Computed values

Crystal & Case & Functional & Remark & Result \\
\hline
clean (111) facet of Pt & tricarbonyl(trimethylenemethane)ruthenium adsorbed on a full inhibitor layer of butylphosphonic acid (bound by BuPO3H2 → PC4H10O3* + ½ H2; 4.8 per nm²), 1.67 nm² surface unit cell, gas-phase pressure of 10 Pa & transition-state theory on rev-vdW-DF2//r2SCAN+rVV10 & not checked against measurements; with estimated vibrations & log10 of the equilibrium fractional coverage by the intact molecule, ignoring reactions (250 °C) -11.6 \\
Si(100)-(2×1), with one H on each dimer atom, carrying the product of Ru(dmbd)(CO)3 → Ru(dmbd)(CO)2* + CO & H2 adsorbed, 1.18 nm² surface unit cell, gas-phase pressure of 10 Pa & transition-state theory on rev-vdW-DF2//r2SCAN+rVV10 & not checked against measurements & log10 of the equilibrium fractional coverage by the intact molecule, ignoring reactions (250 °C) -7.5 \\
pristine TiN(100) & MoCl5 adsorbed on a full inhibitor layer of phenylphosphonic acid (bound by PhPO3H2 → PC6H6O3* + ½ H2; 4.5 per nm²), less one molecule per cell,, 1.78 nm² surface unit cell, gas-phase pressure of 10 Pa & transition-state theory on rev-vdW-DF2//r2SCAN+rVV10 & not checked against measurements; each molecule is taken to wait as the bound ion; the adsorbed precursor is ionized, so this holds only at about one per cell; with estimated vibrations & log10 of the equilibrium fractional coverage by the intact molecule, ignoring reactions (400 °C) -1.5 \\
model of the native oxide film on cobalt, wurtzite CoO(0001) with bridging OH at a surface density of 5.7 nm⁻² & tetrakis(dimethylamido)hafnium adsorbed on a full inhibitor layer of (dimethylamino)trimethylsilane (bound by SiMe3(NMe2) + H* → SiC3H9* + C2H7N; 2.8 per nm²), 1.40 nm² surface unit cell, gas-phase pressure of 10 Pa & transition-state theory on optB88-vdW//r2SCAN+rVV10 & not checked against measurements; this method nearly closes the oxide's gap; with estimated vibrations & log10 of the equilibrium fractional coverage by the intact molecule, ignoring reactions (250 °C) -8.5 \\
clean (110) facet of W & tetrakis(tert-butoxo)hafnium adsorbed on a full inhibitor layer of butanethiol (bound by BuSH → C4H9S* + ½ H2; 6.1 per nm²), 1.48 nm² surface unit cell, gas-phase pressure of 10 Pa & transition-state theory on r2SCAN+rVV10 & not checked against measurements; with estimated vibrations & log10 of the equilibrium fractional coverage by the intact molecule, ignoring reactions (250 °C) -12.0 \\
clean (0001) facet of Ru & tricarbonyl(trimethylenemethane)ruthenium adsorbed on a full inhibitor layer of (tert-butyl)(dimethylamino)dimethylsilane (bound by SiMe2(tBu)(NMe2) → SiC8H20N* + ½ H2; 1.9 per nm²), less one molecule per cell,, 1.57 nm² surface unit cell, gas-phase pressure of 10 Pa & transition-state theory on r2SCAN+rVV10 & not checked against measurements; with estimated vibrations & log10 of the equilibrium fractional coverage by the intact molecule, ignoring reactions (250 °C) 0.0 \\
clean (111) facet of Cu & HfCl4 adsorbed on a full inhibitor layer of phenol (bound by phenol → C6H5O* + ½ H2; 4.7 per nm²), less one molecule per cell,, 1.48 nm² surface unit cell, gas-phase pressure of 10 Pa & transition-state theory on rev-vdW-DF2//r2SCAN+rVV10 & not checked against measurements; the inhibitors move aside, over an unknown barrier; with estimated vibrations & log10 of the equilibrium fractional coverage by the intact molecule, ignoring reactions (250 °C) -9.1 \\
2×1 reconstruction of the Si₀.₅Ge₀.₅ (100) surface terminated with one hydrogen per dimerized atom & MoO2Cl2 adsorbed, 1.22 nm² surface unit cell, gas-phase pressure of 10 Pa & transition-state theory on r2SCAN+rVV10 & not checked against measurements; one random arrangement of the alloy & log10 of the equilibrium fractional coverage by the intact molecule, ignoring reactions (250 °C) -8.9 \\
amorphous HfO₂ with 6.7 OH/nm² & SiH3Cl adsorbed, 1.19 nm² surface unit cell, gas-phase pressure of 10 Pa & transition-state theory on ωB97M-V//r2SCAN+rVV10 & not checked against measurements; one patch of a glass that a learned potential made & log10 of the equilibrium fractional coverage by the intact molecule, ignoring reactions (250 °C) -7.6 \\
amorphous WO₃ with 4.1 × 10¹⁴ OH/cm² (model of W native oxide) & H2 adsorbed on a full inhibitor layer of butylphosphonic acid (bound by BuPO3H2 + OH* → PC4H10O3* + H2O; 1.4 per nm²), 1.46 nm² surface unit cell, gas-phase pressure of 10 Pa & transition-state theory on ωB97M-V//r2SCAN+rVV10 & r2SCAN+rVV10 missed its lab check on layers' densities and losses; one patch of a glass that a learned potential made & log10 of the equilibrium fractional coverage by the intact molecule, ignoring reactions (250 °C) -7.9 \\
amorphous Al₂O₃ with 7.2 OH/nm² & bis(acetylacetonato)dioxomolybdenum adsorbed on a full inhibitor layer of aniline (bound by aniline + OH* → C6H6N* + H2O; 4.5 per nm²), 1.11 nm² surface unit cell, gas-phase pressure of 10 Pa & transition-state theory on r2SCAN+rVV10 & not checked against measurements; crowded by its periodic images; one patch of a glass that a learned potential made; the slab has a lower form; with estimated vibrations & log10 of the equilibrium fractional coverage by the intact molecule, ignoring reactions (250 °C) -7.6 \\
Mo(110) surface covered by half a monolayer of oxygen on triply coordinated sites in a (2×1) pattern & MoCl5 adsorbed on a full inhibitor layer of (dimethylamino)trimethylsilane (bound by SiMe3(NMe2) → SiC3H9* + C2H6N*; 1.1 per nm²), 1.82 nm² surface unit cell, gas-phase pressure of 10 Pa & transition-state theory on r2SCAN+rVV10 & not checked against measurements; with estimated vibrations & log10 of the equilibrium fractional coverage by the intact molecule, ignoring reactions (400 °C) 0.0 \\
bare Co(0001) & H2O adsorbed on a full inhibitor layer of butylphosphonic acid (bound by BuPO3H2 → PC4H10O3* + ½ H2; 5.4 per nm²), 1.47 nm² cell, gas at 10 Pa & transition-state theory on optB88-vdW//r2SCAN+rVV10 & r2SCAN+rVV10 missed its lab check on layers' densities and losses & log10 of the equilibrium fractional coverage by the intact molecule, ignoring reactions (250 °C) -13.3 \\
amorphous SiO₂ with 4.1 OH/nm² & tetrakis(dimethylamido)hafnium adsorbed on a full inhibitor layer of (dimethylamino)dimethyl(octyl)silane (bound by SiMe2(nOct)(NMe2) + H* → SiC10H23* + C2H7N; 2.8 per nm²), less one molecule per cell,, 1.45 nm² surface unit cell, gas-phase pressure of 10 Pa & transition-state theory on r2SCAN+rVV10 & not checked against measurements; a better pose may have been missed; one patch of a glass that a learned potential made; the reference layer relaxed to a lower form; the slab has a lower form; with estimated vibrations & log10 of the equilibrium fractional coverage by the intact molecule, ignoring reactions (250 °C) -7.8 \\
bare NiAl(110) & MoO2Cl2 adsorbed on a full inhibitor layer of aniline (bound by aniline → C6H6N* + ½ H2; 4.3 per nm²), 0.92 nm² cell, gas at 10 Pa & transition-state theory on rev-vdW-DF2//r2SCAN+rVV10 & not checked against measurements; it binds more strongly between the inhibitors; rates may be too high at low temperature; with estimated vibrations & log10 of the equilibrium fractional coverage by the intact molecule, ignoring reactions (400 °C) -10.8 \\
bare cubic TaN(100), distorted & MoCl5 adsorbed on a full inhibitor layer of butylphosphonic acid (bound by BuPO3H2 → PC4H10O3* + ½ H2; 5.2 per nm²), 1.54 nm² surface unit cell, gas-phase pressure of 10 Pa & transition-state theory on rev-vdW-DF2//r2SCAN+rVV10 & not checked against measurements; each molecule is taken to wait as the bound ion; its electronic state is in doubt; the adsorbed precursor is ionized, so this holds only at about one per cell; the ideal slab's distortion is peculiar to this cell; with estimated vibrations & log10 of the equilibrium fractional coverage by the intact molecule, ignoring reactions (400 °C) -2.0 \\
adsorbate-free (010) face of NiSi (Miller indices referred to the Pnma cell with b shortest) & tetrakis(dimethylamido)hafnium adsorbed on a full inhibitor layer of aniline (bound by aniline → C6H6N* + H*; 2.7 per nm²), less one molecule per cell,, 1.13 nm² surface unit cell, gas-phase pressure of 10 Pa & transition-state theory on rev-vdW-DF2//r2SCAN+rVV10 & not checked against measurements; the slab has a lower form; with estimated vibrations & log10 of the equilibrium fractional coverage by the intact molecule, ignoring reactions (250 °C) -6.5 \\
hydroxylated wurtzite ZnO(0001), with 5.6 bridging OH per nm² & MoO2Cl2 adsorbed on a full inhibitor layer of aniline (bound by aniline + OH* → C6H6N* + H2O; 4.9 per nm²), less one molecule per cell,, 1.44 nm² cell, gas at 10 Pa & transition-state theory on HSE06-D3(BJ)//r2SCAN+rVV10 & not checked against measurements; the polar slab has an unscreened field; with estimated vibrations & log10 of the equilibrium fractional coverage by the intact molecule, ignoring reactions (400 °C) -9.0 \\
Cu₂O(100) with bridging OH at an areal density of 5.6/nm², standing in for copper's native oxide & bis(ethylcyclopentadienyl)ruthenium adsorbed on a full inhibitor layer of 3-hexyne (bound by hexyne + H* → C6H11*; 2.8 per nm²), less one molecule per cell,, 1.43 nm² surface unit cell, gas-phase pressure of 10 Pa & transition-state theory on rev-vdW-DF2//r2SCAN+rVV10 & not checked against measurements; with estimated vibrations & log10 of the equilibrium fractional coverage by the intact molecule, ignoring reactions (250 °C) -6.2 \\
hydroxylated monoclinic ZrO2(-111), with 4.5 bridging OH per nm², carrying the product of O-H* + Ru(PhEt)(Et-chd) → O-Ru(PhEt)(Et-chd·H)* & H2 adsorbed, 1.33 nm² surface unit cell, gas-phase pressure of 10 Pa & transition-state theory on r2SCAN+rVV10 & not checked against measurements & log10 of the equilibrium fractional coverage by the intact molecule, ignoring reactions (250 °C) -7.1 \\
a-Si₃N₄ surface bearing 4.3 NH₂ groups and 4.3 NH groups per nm² & tricarbonyl(trimethylenemethane)ruthenium adsorbed on a full inhibitor layer of 1,2-ethanedithiol (bound by ethanedithiol + NH2* → C2H5S2* + NH3; 3.4 per nm²), 1.16 nm² surface unit cell, gas-phase pressure of 10 Pa & transition-state theory on ωB97M-V//r2SCAN+rVV10 & not checked against measurements; one patch of a glass that a learned potential made; the reference layer relaxed to a lower form; the slab has a lower form; with estimated vibrations & log10 of the equilibrium fractional coverage by the intact molecule, ignoring reactions (250 °C) -8.6 \\
bare Rh(111) & HfCl4 adsorbed on a full inhibitor layer of butanethiol (bound by BuSH → C4H9S* + ½ H2; 7.0 per nm²), 0.99 nm² cell, gas at 10 Pa & transition-state theory on rev-vdW-DF2//r2SCAN+rVV10 & not checked against measurements; its electronic state is in doubt; r2SCAN+rVV10's magnetism here may be an artefact; with estimated vibrations & log10 of the equilibrium fractional coverage by the intact molecule, ignoring reactions (250 °C) -11.4 \\
bare TiSi₂ (C54) (001) & H2 adsorbed on a full inhibitor layer of aniline (bound by aniline → C6H6N* + H*; 4.5 per nm²), 1.57 nm² surface unit cell, gas-phase pressure of 10 Pa & transition-state theory on rev-vdW-DF2//r2SCAN+rVV10 & r2SCAN+rVV10 missed its lab check on layers' densities and losses; the slab has a lower form & log10 of the equilibrium fractional coverage by the intact molecule, ignoring reactions (250 °C) -9.5 \\